Simulation summary

formula  symmetry  case  theory  remark  result
gaseous Ti(MeCp)F3  -  name: trifluoro(methylcyclopentadienyl)titanium  binary-encounter-Bethe (BEB) theory on G0W0 levels//ωB97X-D3(BJ)  not checked against measurements  maximum total electron-impact ionization cross section 20.3 Å²; electron energy E_max at peak ionization cross section 88 eV
the reaction Ru(C6H6)(chd)* → Ru(cyclo[CH2CHCHCHCHCH])(C6H6)* + H* on Ru(10-15) precovered with 5.9 CO per nm²  -  1.69 nm² cell, chd: 1,3-cyclohexadiene  optB88-vdW//rev-vdW-DF2  the same calculation in rev-vdW-DF2 missed its lab check on clean surfaces' barriers; any barrier to entering the layer is left out  TS energy vs. gas-phase reactant -3.23 eV
clean TiN(100) surface  -  one impact of a neutral 25 eV Cl atom, θ = 0°, aim point 0.1 Å from the topmost Ti, impact parameter 0.10 Å to an Ti at depth 0.2 Å and 0.10 Å to an N at depth 2.2 Å, T = 0 K, depth positive below the host's top atom, negative above  r2SCAN molecular dynamics  one trajectory, not a mean  E_k(projectile) at t = 44.7 fs 4.36 eV
pre-reactive complex for the protonolysis reaction BCl(OH)₂ + H₂O → B(OH)₃ + HCl in the gas phase  -  S = 0  ωB97M-V//ωB97X-D3(BJ)  not checked against measurements  ΔH_298 with respect to the isolated reactants -29.2 kJ/mol
decomposition of Al(CH₃)₃* to Al(CH₃)₂* + CH₃* on CH₃-covered Al/Rh-terminated RhAl(110) at 7.9 CH₃/nm²  -  A = 1.01 nm²  rev-vdW-DF2  the barrier may be too high, as the path starts above the reactants' lowest state  r(Al···C) of the scissile bond in the transition structure 2.15 angstrom; ν‡ (magnitude of the imaginary frequency, fixed slab) 214 1/cm; q_ads(TS), net Bader charge 0.15 e; ZPE correction to E_a,fwd 0.05 eV
uncovered (110) surface of SnO₂ with the rutile structure  -  ordered monolayer of the phosphonic acid C11H25O4P (R-PO(OH)2 → RPO3H* + H*, R = 11-hydroxyundecyl, H* on a surface anion), molecules packed at 3.11 per nm², 2 to a cell  BEEF-vdW on rev-vdW-DF2 geometries  not checked against measurements; sensitive to the slab's thickness; a proton has passed between the heads, so the equation gives their average form  energy change per molecule on reaction of the gas with the uncoated surface (negative if energy is released) -3.46 eV
a 3-atom Mo cluster on bare monoclinic ZrO2(-111)  -  lowest heaped or upright form  r2SCAN+rVV10  -  shortest Mo-Mo bond length in the cluster 2.19 angstrom; shortest distance to a surface O atom 2.10 angstrom; total Bader charge of the cluster 0.54 e; total Hirshfeld spin moment of the cluster 0.2 μ_B; adhesion energy relative to the free cluster frozen in its supported geometry (positive = bound) 4.02 eV
ordered AlSb₀.₇₅As₀.₂₅  P-43m, no. 215  indium-on-aluminum substitution, chemically ordered alloy, growth conditions giving the lowest formation energy, Δμ(In) = 0 eV, Δμ(Al) = -0.07 eV with respect to elemental In and Al  r2SCAN+rVV10 with HSE06 band edges  not checked against measurements  formation energy at the VBM for charge state 0 0.15 eV; formation energy ΔE_f with the Fermi level at the center of the bandgap 0.15 eV
gaseous MnCp(C2H4)(CO)2⁺  -  doublet, cation of: dicarbonyl(cyclopentadienyl)(ethylene)manganese  ωB97X-D3(BJ)  -  largest C–Mn–Cg angle (Cg = Cp ring centroid) 120 deg; C2H4-Mn-Cp angle 130 degrees
amorphous Al2O3 with 7.2 OH per nm²  -  N atom (in C12H33N4Zr; bonded to H, 2 C and Zr; donating an H bond to O) of reacted Zr(NEtMe)4 (turned into C12H33N4Zr (with H from the slab, on O)), coverage 0.45 per nm²  r2SCAN+rVV10  one small patch, and a learned potential made the glass; the surface is metastable, as it has a lower form; other products may be lower  d_N-H 1.04 angstrom; d_N-C 1.48 angstrom; d_N-Zr 2.38 angstrom; H···O distance of the donated hydrogen bond 1.83 angstrom; vertical distance above the highest heavy atom of the adsorbate-free surface 0.3 angstrom
CHOH adsorbed on Ir(111) precovered with 1.9 (MeCp) per nm²  -  1.61 nm² cell  optB88-vdW//rev-vdW-DF2  the same calculation in rev-vdW-DF2 missed its lab check on clean surfaces  formation energy relative to CH₄(g), H₂O(g) and H₂(g) 1.04 eV
tetragonal SrTiO3  I4/mcm  Au on Ti's site, net spin 1 μB at charge 0 and 0 μB at charge -1  DD-r2SCAN  one charge is never the lowest (negative U); depends on the cell's size; may include a distortion of the host itself; such values missed their lab check  PL band width W(0 K) for hole capture by the -1 state 0.48 eV
a-SiO₂ (4.1 OH/nm²)  -  reaction O-H* + O-PO(OMe)2* → (O)2PO(OMe)* + MeOH (later ligand exchange; following O-H* + PO(OMe)3 → O-PO(OMe)2* + MeOH; the grafted P is bonded to one O of the surface), simulation cell of area 1.45 nm²  HSE06-D3(BJ)//r2SCAN+rVV10 with a ωB97M-V cluster correction  r2SCAN+rVV10 missed its lab check on barriers; one patch of a glass that a learned potential made  energy barrier 2.51 eV; transition-state energy relative to the adsorbed products 2.03 eV
amorphous Ga-Zn-O with Ga:Zn = 1:2  -  O atom (bonded to 1 Ga and 3 Zn; 3.30 Å from the defect) at an O vacancy holding two H (charge 0; as two H on metals; the missing O was bonded to 4 Zn; nearest metals Zn at 1.6 Å, Zn at 1.8 Å, Zn at 2.3 Å, Zn at 2.6 Å and Zn at 3.4 Å)  HSE06 on r2SCAN geometries  such values missed their lab check; a learned potential made the glass  ¹⁷O quadrupole coupling constant (C_Q) 2.72 MHz
BAs (F-43m) with a substitutional oxygen concentration of 1.1×10²¹ cm⁻³ (3.12% of the arsenic sublattice)  -  ordered uncharged dopants of point symmetry mm2, r2SCAN-optimized lattice of the undoped material, spin-orbit effects ignored  TASK on r2SCAN geometries  not checked against measurements; another form is close in energy, and other methods may prefer it; one dopant per cell can't show mixed charge states  number of free carriers each dopant contributes to the host bands 0.00
substitutional palladium on an hafnium site in a-Hf₄₁Si₁₁N₄₈  -  averaged over sites  r2SCAN  a learned potential made the glass  Q_B(Pd) -0.20 e; V_B(Pd) 18.9 Å^3; magnetic moment of Pd 0 μ_B; d_NN of Pd 2.21 angstrom